Task: estimate the r²SCAN result for Al2Se3 in Cc, no. 9.
Answer: largest ωLO among the polar modes 440 cm^-1

Task: estimate the r²SCAN result for MgZn2WO6 in R3.
Answer: largest ωLO among the polar modes 847 cm^-1